Compound	Case	Theory	Remark	E_TS relative to the gas-phase reactant [eV]
*HCHO → *HCO + *H on Ru(0001) predosed with fluorine to 11.8 atoms nm⁻²	supercell area of 1.02 nm²	r²SCAN+rVV10//rev-vdW-DF2	the same calculation in rev-vdW-DF2 missed its lab check on clean surfaces' barriers; the barrier may be far too high, as the path may not begin at the reactant's lowest pose; any barrier to entering the layer is left out	-0.09
the reaction MoOCl4* → MoOCl3* + Cl* on Mo(110) precovered with 14.3 Al per nm²	1.12 nm² cell	RPBE//rev-vdW-DF2	-	-2.29
reaction Ir(C2H4)2(Cp)* → Ir(C2H4)2* + (Cp)* on Ir(111) precovered with 1.2 (Cp) per nm²	supercell area of 1.61 nm²	optB88-vdW//rev-vdW-DF2	the same calculation in rev-vdW-DF2 missed its lab check on clean surfaces' barriers; any barrier to entering the layer is left out; DFT didn't follow the whole path	0.05